With r2SCAN+rVV10, we obtain for the (110) face of B2 cesium iodide (top layer CsI, then CsI) an occupied surface-state level above the bulk VBM of 0.26 eV, a bulk CBM minus lowest unoccupied surface-state energy of 0.11 eV and a direction-averaged surface stress (tensile positive) of 0.2 N/m.